First-principles data

| Formula | Symmetry | System | Method | True shear stress at a shear strain of 9.6% [GPa] | True shear stress at a shear strain of 10.5% [GPa] |
|---|---|---|---|---|---|
| Co | P63/mmc | in shear on (0001) along [1-100], other stresses relaxed | RPBE | 5.34 | 4.97 |